| compound | space group | method | real part of the relative permittivity at 633 nm | imaginary part of the dielectric constant at a wavelength of 633 nm |
|---|---|---|---|---|
| Sc6Ni2Pt | Immm | r2SCAN | -2.6 | 22 |